First-principles data

r2SCAN gives a neutral Ge vacancy (site 2 of 2) in triclinic ordered Sn0.1Ge0.2Si0.7 (#1) (pure-element reservoirs, 30-atom supercell) (remark: doubtful) an E_form of 3.40 eV.

PBEsol predicts that ZrRhAu (I4mm) (remark: without LO-TO splitting) has a highest Γ-point phonon frequency of 187 cm⁻¹.

r2SCAN gives a (010) slab of orthorhombic NaO3 (sodium ozonide) (#44) (13.5-Å-thick slab) a vacuum work function of 5.53 eV.

LDA+U gives rhombohedral ZnTl13Ba7S14 (#146) a largest local spin magnetic moment μ_spin of 0.091 Bohr magnetons.

PBEsol predicts that orthorhombic Ru6ZrHf5 (010) (#65) (6.8-Å-thick slab) has a vacuum work function of 4.48 eV.

r²SCAN+SOC predicts that monoclinic InIrO4 (001) (#14) (13.1-Å-thick slab) has an electron affinity of 5.84 eV.

PBEsol predicts that orthorhombic PbGe4 (#44) has a volume of 26.0 Å^3/atom.

r2SCAN predicts that orthorhombic WAs (#63) has a ΔHf of 0.18 eV per atom.